Calculated properties

S impurity in the (111) Σ7 twist grain boundary of FCC Cu, Γ = 1/1.16 atoms/nm² by RPBE (remark: only its sign in r2SCAN was checked against measurements) → Δ(2γ_int) per solute atom in the Rice-Wang model, solute in the as-cleaved position (negative = embrittling) -0.84 eV